Computed values

1. Ga6P4AsSb (P3m1), neutral V_P (site 4 of 4), 36-atom cell, chemical potentials of the pure elements: DFT (r2SCAN) formation enthalpy 3.82 eV
2. ordered In0.375Ga0.625P0.875As0.125 (Cm), neutral V_P (site 4 of 7), 32-atom cell, chemical potentials of the pure elements: r2SCAN+SOC (remark: doubtful: it includes the strain energy of another functional's geometry) formation enthalpy 3.26 eV
3. ZrInSn (Cmcm), neutral V_Zr, 36-atom cell, chemical potentials of the pure elements: DFT-PBEsol formation enthalpy 2.06 eV
4. CsAg3F6 (P1), neutral V_F (site 5 of 6), 30-atom cell, chemical potentials of the pure elements: r2SCAN+D3(BJ) (remark: doubtful: it includes the strain energy of another functional's geometry) formation enthalpy 2.22 eV
5. ordered Hg0.375Zn0.625S (Pm), neutral V_S (site 2 of 8), 32-atom cell, chemical potentials of the pure elements: MACE-MPA-0+D3(BJ) (machine-learned potential) formation enthalpy 1.33 eV
6. Ta4W3Mo (Pmmm), neutral W vacancy (site 2 of 2), 32-atom cell, from the pure elements: r2SCAN+SOC (remark: doubtful: it includes the strain energy of another functional's geometry) formation enthalpy 3.38 eV
7. PtPdAgAl (P4mm), neutral Pd_Ag, 32-atom cell, chemical potentials of the pure elements: DFT (r2SCAN) formation enthalpy 0.04 eV
8. Hf2S3 (R-3), neutral V_S, S-rich limit, 30-atom supercell: DFT (r2SCAN) formation enthalpy 4.55 eV
9. Ge2SSe, neutral Ge-on-Se antisite in a sheet, 32-atom cell, from the pure elements: DFT (r2SCAN) (remark: doubtful: it includes the strain energy of another functional's geometry) formation enthalpy 2.44 eV
10. MnHgC4N4S4 (P1), neutral C_N, 28-atom cell, chemical potentials of the pure elements: hybrid DFT (HSE06) (remark: doubtful: it includes the strain energy of another functional's geometry) formation enthalpy 3.93 eV
11. Si4Ge3Sn (Pmm2), neutral Ge-on-Sn antisite, 32-atom cell, from the pure elements: optB86b-vdW (remark: doubtful: it includes the strain energy of another functional's geometry) formation enthalpy -0.46 eV
12. HfTi2N3 (P4/nmm), neutral Ti_Hf, 48-atom cell, chemical potentials of the pure elements: hybrid DFT (HSE06) (remark: doubtful: it includes the strain energy of another functional's geometry) formation enthalpy -0.17 eV
13. ScMo2Al4 (I4/mmm), neutral C interstitial, 28-atom cell, from the pure elements: vdW-DF (remark: doubtful: it includes the strain energy of another functional's geometry) formation enthalpy 1.32 eV
14. Y2Cu3Si (Fmmm), neutral V_Si, 36-atom cell, chemical potentials of the pure elements: DFT (r2SCAN) formation enthalpy 2.38 eV
15. Sn2PtS5Se, neutral S vacancy (site 3 of 5) in a sheet, 27-atom cell, from the pure elements: MACE-MPA-0+D3(BJ) (machine-learned potential) formation enthalpy 1.79 eV
16. Ca2CuN2 (I4/mmm), neutral Cu_Ca, 25-atom cell, chemical potentials of the pure elements: hybrid DFT (HSE06) (remark: doubtful: it includes the strain energy of another functional's geometry) formation enthalpy 3.71 eV